Crystal  Space group  Case  Method  Remark  Result  experimental value
La2MoN2O2  P-6m2, No. 187  at 1.5 GPa  PBEsol  -  ΔV/V0 -0.885 %  -
KInTe2  I4/mcm, No. 140  +4.5% biaxial strain in the (110) plane  PBE  -  calculated bandgap energy 1.02 eV  -
yttrium platinum bismuth  F-43m, No. 216  -  LDA  -  Hill shear modulus 47.98 GPa; E_VRH 125.2 GPa; C11 170.1 GPa; C12 75.00 GPa; C44 48.26 GPa; Poisson's ratio νH in the Hill approximation 0.304  -
LiBGeO4  I-4, No. 82  +1.2% biaxial strain in the (001) plane  PBEsol  -  εzz (z normal to the (001) plane) -1.182 %  -
HfZrTi2Si4  Pm, No. 6  -  PET-OMat-S (machine-learned potential)  -  volume 16.2 Å3/atom  -
SnGe  P6_3mc, No. 186  at 1 GPa  PBE  -  calculated bandgap energy 0.00 eV  -
magnesium monoxide  Fm-3m, No. 225  -1.5% uniaxial strain along [111]  GW (G0W0 from PBE)  -  calculated minimum vertical band gap 6.867 eV  unstrained MgO (Fm-3m): band gap 7.77 eV
LiCl  I4/mmm  -  B3LYP  -  calculated minimum vertical band gap 7.583 eV  LiCl (Fm-3m): band gap 9.5 eV (approximate, exciton absorption not clearly separated, optical absorption)
Sn4SSe7  Pm, No. 6  -  PBEsol+D3(BJ)  doubtful: it includes the strain energy of another functional's geometry  formation energy -0.38 eV/atom  -
Si2GeO6  C222  -1.6% biaxial strain in the (001) plane  PBE  -  volume 14.7 Å3/atom  -
HgZn  P-6m2, No. 187  -  r2SCAN+D3(BJ)  -  volume 19.2 Å3/atom  -
chromic sulfide  R-3, No. 148  -  LDA  -  lattice constant a 5.673 Å; cell length c 15.96 Å; ρ 4.484 g/cm³; average nearest-neighbor distance 2.304 Å  a = 5.939, c = 16.65 Å (rhombohedral), density 3.77 g/cm³ (rhombohedral)
TaTi3Si3Ge  Pm, No. 6  -  PET-OMAD-S (machine-learned potential)  -  formation energy -0.51 eV/atom  -
CdCuAl2  P-3m1, No. 164  -  PBEsol  without LO-TO splitting  maximum zone-center phonon frequency (no LO-TO splitting) 285 1/cm  -
CSi3  P3m1, No. 156  -  GFN1-xTB (tight binding)  -  C44 50.72 GPa; Poisson's ratio νH in the Hill approximation 0.270; HV (empirical estimate) 9.462 GPa; longitudinal sound speed in the polycrystalline material 8.996 km s⁻¹; transverse sound velocity vt of the polycrystalline aggregate 5.053 km s⁻¹; ΘD (elastic) 660.5 K  -
Bi2IrCoO6  P4mm, No. 99  -  LDA  -  calculated bandgap energy 0.00 eV  -